DFT results

We ran DFT-HSE06 on BeGePAs [I2$_{1}$2$_{1}$2$_{1}$] and found that its calculated bandgap is 1.39 eV. When orthorhombic CsPbBr3 [Pnma] (+0.8% uniaxial strain along [001]) is calculated with DFT-HSE06, the calculated bandgap is 3.76 eV. We ran HSEsol on ScTiZr$_{6}$Cu$_{4}$ [I4mm] and found that its calculated bandgap is 0.00 eV. We ran SOGGA on LaAu2Cd2 [I4/mmm] (on the lattice of LaAu2Ag2) and found that its calculated bandgap is 0.00 eV.